Computed values

We ran MACE-MPA-0 (machine-learned potential) on K2Y2S3O (Pm) and found that its volume is 24.3 Å³ per atom.

We ran DFT-r2SCAN on monoclinic ZrGe$_2$SiO$_8$ (Pm) and found that its density is 5.539 g/cm³, its mean distance to the nearest neighbour is 1.869 Å, its lattice constant a is 4.463 Å, its lattice constant b is 2.924 Å, its lattice constant c is 9.019 Å and its β of the conventional cell is 90.65 °.